Simulation summary

a shorted capacitor of polar (Pca21) ZrO2 (001) between W(110) electrodes, 8 cation planes thick, bcc W strained to fit the film, abrupt single-domain model, polarization counted from cubic fluorite, with 1/2 O added for each outermost cation at its top interface, polarized away from the top interface by PBEsol on r2SCAN+rVV10 geometries (remark: the same calculation in HSE06 missed its lab check) → Φn (P pointing away from the interface) 1.25 eV, Φn (P pointing toward the interface) 1.63 eV, hole SBH at the interface on the tail side of the polarization vector 2.59 eV, hole injection barrier at the electrode to which the polarization points 2.21 eV
Mo(110)/w-Al0.67Sc0.33N(0001)/Mo(110) capacitor in short circuit, 8 cation planes thick, ordered alloy with zigzag chains of the rarer cation, bcc Mo strained to fit the film, single domain, with Ti in place of the metal of the electrode's first plane at its top interface, polarized toward the top interface by PBEsol on r2SCAN+rVV10 geometries (remark: the same calculation in HSE06 missed its lab check; an interface reacted) → Φn (P pointing away from the interface) 0.83 eV, Φn (P pointing toward the interface) 0.65 eV, hole SBH at the interface on the tail side of the polarization vector 1.98 eV, hole injection barrier at the electrode to which the polarization points 2.16 eV
short-circuited TiN(111)/Pca2_1-Hf0.5Zr0.5O2(001)/TiN(111) heterostructure with each electrode terminated by its Ti plane, thickness 8 cation planes, ordered alloy, NaCl-type TiN strained to the film, abrupt single-domain model, cubic fluorite as the polarization reference, top interface with 1/2 additional H per outermost cation, polarization up (toward the top) by HSE06 band edges on the r2SCAN+rVV10 line-up (remark: this method missed its lab check) → Φn (P pointing away from the interface) 1.43 eV, Φn (P pointing toward the interface) 1.89 eV, hole SBH at the interface on the tail side of the polarization vector 4.35 eV, hole injection barrier at the electrode to which the polarization points 3.89 eV
a shorted capacitor of wurtzite Zn0.67Mg0.33O (0001) between Rh-ended RhAl(001) electrodes, 8 cation planes thick, ordered alloy with zigzag chains of the rarer cation, CsCl-type RhAl strained to fit the film, abrupt single-domain model by RPBE on r2SCAN+rVV10 geometries (remark: the same calculation in HSE06 missed its lab check; the electrode is strained by up to 5.8%; a band edge may be pinned at the Fermi level) → Φn (P pointing away from the interface) 0.16 eV, Φn (P pointing toward the interface) 0.41 eV, hole SBH at the interface on the tail side of the polarization vector 1.67 eV, hole injection barrier at the electrode to which the polarization points 1.43 eV